| Crystal | System | Functional | Remark | Result |
|---|---|---|---|---|
| the aqueous cleavage of the Si-O bond of Si(OSiH3)3-OH (a cluster model of SiO2) by acetic acid | 3 further explicit waters, etchant at 1 mol/L, associative path | LC-ωPBE-D3(BJ)/SMD//B3LYP-D4 | this method missed its lab check; the change with temperature is unreliable | common logarithm of the transition-state theory (TST) rate per bond per second in 1 molar etchant at 80 °C 1.2 |
| the aqueous cleavage of the Si-Ge bond of SiH(GeH3)(OH)-GeH3 (a cluster model of SiGe) by HF2⁻ | 3 further explicit waters, etchant at 1 mol/L, associative path | r²SCAN-D4/SMD//B3LYP-D4 | this method missed its lab check; the change with temperature is unreliable; a lower path may exist; ωB97M-V's barriers for Ge and SiGe are far above those from measured etch rates | common logarithm of the transition-state theory (TST) rate per bond per second in 1 molar etchant at 80 °C 4.7 |
| the aqueous cleavage of the Si-O bond of Si(OSiH3)2(OH)-OSiH3 (a cluster model of SiO2) by water (helped by ethylenediamine) | 3 further explicit waters, etchant at 1 mol/L, associative path | ωB97M-V/C-PCM//B3LYP-D4 | this method missed its lab check; the change with temperature is unreliable | common logarithm of the transition-state theory (TST) rate per bond per second in 1 molar etchant at 80 °C 3.3 |
| In–N bond cleavage in [In(OH)₃–NH₂]⁻ (a cluster model of InN in alkaline solution) by aqueous OH⁻ | with 3 extra water molecules treated explicitly, 1 mol L⁻¹ etchant, via hydrolysis | PBE0-D3(BJ)/SMD//B3LYP-D4 | this method missed its lab check; the change with temperature is unreliable; continuum solvation is poor at so high a charge; the metal has fewer neighbors than in many solids, so may react far more easily than its film; the metal may hold too few waters; ωB97M-V's barriers on metals are below measured ones | common logarithm of the transition-state theory (TST) rate per bond per second in 1 molar etchant at 80 °C 9.9 |
| Si-Ge bond-breaking step in wet etching of SiGe (modeled by the SiH₂(OH)-GeH₃ cluster) by liquid water | microsolvated by 3 additional waters, in pure water, associative channel | ωB97M-V/C-PCM//B3LYP-D4 | this method missed its lab check; the change with temperature is unreliable; ωB97M-V's barriers for Ge and SiGe are far above those from measured etch rates | log10 of the Eyring rate constant per bond (s⁻¹) in pure water at 80 °C -2.9; log10 of the Eyring rate constant per bond (s⁻¹) in pure water at 160 °C -1.5 |
| aqueous W-O scission with HBr as the etching species (WO₂(OH)-OWO₂OH cluster for WO₃) | reactants plus 3 explicit H2O, preformed etchant complex conc. 1 M, incoming group attaches to the metal first | ωB97M-V/C-PCM//B3LYP-D4 | this method missed its lab check; the change with temperature is unreliable; the metal has fewer neighbors than in many solids, so may react far more easily than its film; the metal may hold too few waters; ωB97M-V's barriers on metals are below measured ones; forms with a further bridge, which can be much lower, were left out | log₁₀(k_TST/s⁻¹) per bond (80 °C, [preassociated etchant] = 1 M) 6.2 |
| the aqueous cleavage of the Si-Ge bond of Si(GeH3)2(OH)-GeH3 (a cluster model of SiGe) by OH⁻ | 3 further explicit waters, etchant at 1 mol/L, associative path | ωB97M-V/C-PCM//B3LYP-D4 | this method missed its lab check; the change with temperature is unreliable; ωB97M-V's barriers for Ge and SiGe are far above those from measured etch rates | common logarithm of the transition-state theory (TST) rate per bond per second in 1 molar etchant at 80 °C 5.3 |
| HF-promoted aqueous-phase hydrolysis of the Si-O linkage in the Si(OH)₃-OSiH₃ cluster representing SiO₂ | 3 extra explicit H2O, [etchant] = 1 M, associative pathway | r²SCAN-D4/SMD//B3LYP-D4 | this method missed its lab check; the change with temperature is unreliable | common logarithm of the transition-state theory (TST) rate per bond per second in 1 molar etchant at 80 °C -0.1 |